Simulation summary

At the LAK on r²SCAN geometries level, an O atom (neighbours Ga at 1.80 Å (which has 4 O), Zn at 1.91 Å (4 O), Zn at 2.01 Å (4 O), Zn at 2.33 Å (4 O); 2.69 Å from the defect) at interstitial H (charge -1; as H on metal; nearest metals Zn at 1.7 Å, Zn at 1.9 Å, Zn at 2.1 Å, Ga at 2.7 Å and Zn at 2.7 Å) in amorphous InGaZnO4 of low density (5.53 g/cm³) (remark: such values missed their lab check; a learned potential made the glass; usually not the lowest form at this charge; the sign means little, as η is near 1) shows a ¹⁷O QCC (C_Q) of -3.52 MHz and an EFG tensor asymmetry of 0.90.